Simulation summary

We ran DFT-PBEsol on K₂BeO₂(010) surface (P2₁/c) (d_slab = 8.6 Å) and found that its mean NN distance is 1.927 Å, its extent of the slab's atomic coordinates along the surface normal is 7.351 Å and its shortest interatomic distance d_min is 1.486 Å. We ran DFT (r2SCAN) on BaMgAuZn(11-20) surface (R3m) (d_slab = 7.0 Å) and found that its mean NN distance is 2.835 Å, its extent of the slab's atomic coordinates along the surface normal is 4.926 Å and its shortest interatomic distance d_min is 2.590 Å. When YSc₂CuAl₃Ge₂(010) surface (Amm2) (d_slab = 17.7 Å) is calculated with DFT (r2SCAN), the mean NN distance is 2.638 Å, the extent of the slab's atomic coordinates along the surface normal is 16.38 Å and the shortest interatomic distance d_min is 2.509 Å. When the (001) surface of TaRhP (Pnma) (14.3 Å film) is calculated with DFT (r2SCAN), the mean NN distance is 2.417 Å, the extent of the slab's atomic coordinates along the surface normal is 12.89 Å and the shortest interatomic distance d_min is 2.275 Å. We ran DFT (r2SCAN) on the (110) surface of MoCu (P4/mmm) (3.6 Å film) and found that its mean NN distance is 2.435 Å, its extent of the slab's atomic coordinates along the surface normal is 1.633 Å and its shortest interatomic distance d_min is 2.427 Å. When the (110) surface of La4AgAl (P4/mmm) (5.4 Å film) is calculated with DFT (r2SCAN), the mean NN distance is 3.150 Å, the extent of the slab's atomic coordinates along the surface normal is 3.019 Å and the shortest interatomic distance d_min is 3.079 Å. When V₂Pt₃Zn(110) surface (P4/mmm) (d_slab = 7.7 Å) is calculated with DFT-PBEsol, the mean NN distance is 2.597 Å, the extent of the slab's atomic coordinates along the surface normal is 6.288 Å and the shortest interatomic distance d_min is 2.552 Å. When Zr₂CoSi₂(010) surface (C2/m) (d_slab = 5.8 Å) is calculated with DFT (r2SCAN), the mean NN distance is 2.426 Å, the extent of the slab's atomic coordinates along the surface normal is 4.061 Å and the shortest interatomic distance d_min is 2.143 Å. When IrCo₅Al₆(010) surface (Cmmm) (d_slab = 18.2 Å) is calculated with DFT (r2SCAN), the mean NN distance is 2.432 Å, the extent of the slab's atomic coordinates along the surface normal is 16.42 Å and the shortest interatomic distance d_min is 2.363 Å. We ran DFT (r2SCAN) on Hf₂ZnC(001) surface (Cmcm) (d_slab = 8.9 Å) and found that its mean NN distance is 2.323 Å, its extent of the slab's atomic coordinates along the surface normal is 6.892 Å and its shortest interatomic distance d_min is 2.206 Å. When TaPdZn₂(110) surface (P4/mmm) (d_slab = 10.1 Å) is calculated with DFT (r2SCAN), the mean NN distance is 2.633 Å, the extent of the slab's atomic coordinates along the surface normal is 8.326 Å and the shortest interatomic distance d_min is 2.589 Å. We ran DFT (r2SCAN) on Ca₃Mg₄(110) surface (I4/mmm) (d_slab = 7.9 Å) and found that its mean NN distance is 3.208 Å, its extent of the slab's atomic coordinates along the surface normal is 5.690 Å and its shortest interatomic distance d_min is 3.021 Å.